compound	space group	method	calculated E_g (direct) [eV]
Cu₃B₆O₁₂·H₂O	No. 43	r2SCAN+U	2.26